Simulation summary

Q: What does r²SCAN give for a Ga atom (with a share of the trapped electrons; neighbours O at 1.88, 1.88 and 1.93 Å; nearest metal Ga at 2.78 Å; 1.5 Å from the defect) at an O vacancy (charge 0; the missing O was bonded to 2 In and 2 Ga; nearest metals Ga at 1.5 Å, In at 1.8 Å, In at 2.2 Å, Ga at 2.5 Å and Ga at 3.7 Å) in amorphous ternary oxide containing indium and gallium in a mole ratio of 1 to 2 (remark: a learned potential made the glass)?
A: The increase in s-electron count within the atomic sphere relative to the same atom without the defect is 0.09.

Task: estimate the r²SCAN result for an In atom (with a share of the trapped electrons; neighbours O at 2.04, 2.23, 2.25, 2.37 and 2.39 Å; nearest metal In at 2.87 Å; 1.96 Å from the defect) at an O vacancy (charge 0; the missing O was bonded to 3 In and 1 Ga; nearest metals In at 1.8 Å, In at 2.0 Å, Ga at 2.1 Å, In at 2.7 Å and Ga at 3.7 Å) in amorphous ternary oxide containing indium and gallium in a mole ratio of 3 to 1 (remark: a learned potential made the glass; it may ionize in a larger cell).
Answer: increase in s-electron count within the atomic sphere relative to the same atom without the defect 0.08

Q: What does r²SCAN give for a Zn atom (with a share of the trapped electrons; neighbours O at 1.98 and 2.07 Å; H at 1.69 Å; nearest metal Ga at 2.58 Å; 1.67 Å from the defect) at an O vacancy with one H 2.9 Å away (charge -1; as H on metal; the missing O was bonded to 1 Ga and 3 Zn; the metals nearest to the vacant site are Zn at 1.7 Å, Ga at 1.7 Å, Zn at 1.7 Å, Zn at 2.6 Å and Zn at 2.9 Å) in amorphous In-Ga-Zn-O (In:Ga:Zn = 1:3:6) (remark: a learned potential made the glass; metals trap two of the electrons, and in HSE06 such forms are almost never as stable as charge +1)?
A: The increase in s-electron count within the atomic sphere relative to the same atom without the defect is 0.07.